DFT-LDA predicts that a freestanding sheet of CdI2-type SiS₂ (3-layer slab) has a theoretical minimum direct band gap of 1.856 eV.

DFT (PBEsol) predicts that the (112̄0) facet of lanthanum yttrium copper oxide LaYCu₂O₄ [P3̄m1, trigonal] (t_film = 9.2 Å) has a theoretical minimum direct band gap of 1.948 eV.

hybrid DFT (HSE06) gives a (100)-oriented film of Ca₄GeS₅ (thickness ≈ 9 Å, indices referred to the ordered cell, Zn substituted for the outermost Ca) a theoretical minimum direct band gap of 3.377 eV.

In experiments on bulk PbSe (rocksalt, Fm-3m), the smallest direct gap is 0.29 eV (300 K). DFT (r2SCAN) gives the (101̄0) facet of lead selenide PbSe [P6₃/mmc, hexagonal] (t_film = 10.9 Å) a theoretical minimum direct band gap of 0.531 eV.